- gas-phase dissociation GeHMeCl⁺ → GeMeCl⁺ + H: ωB97M-V//ωB97X-D3(BJ) (remark: not checked against measurements) dissociation energy at 0 K 3.18 eV
- gas-phase dissociation Mo(NtBu)2Me⁺ → Mo(NtBu)2 + CH3⁺: ωB97M-V//ωB97X-D3(BJ) (remark: not checked against measurements; a ground state's spin is unsure) dissociation energy at 0 K 6.12 eV
- gas-phase dissociation AlMeBr⁺ → AlMe + Br⁺: ωB97M-V//ωB97X-D3(BJ) (remark: not checked against measurements) dissociation energy at 0 K 7.73 eV
- gas-phase dissociation Ge(CF3)⁺ (rearranged) → Ge + CF3⁺: ωB97M-V//ωB97X-D3(BJ) (remark: not checked against measurements; an atom's spin-orbit lowering may be too small) dissociation energy at 0 K 4.36 eV